Calculated properties

- CoPtAl2 (space group Fm-3m), on the lattice of CoNiAl2: GGA-PBE density of states within about 0.2 eV of the Fermi energy 0.357 states/eV per atom, Fermi-surface average of v_F 5.592 10⁵ m/s, degree of spin polarisation around E_F -3.32 %, Voigt–Reuss–Hill shear modulus 103.2 GPa, polycrystalline Young's modulus (Hill) 275.7 GPa, elastic modulus C11 358.4 GPa
- Ti3Hf2C2N3 (space group Cm): GGA-PBE density of states within about 0.2 eV of the Fermi energy 0.309 states/eV per atom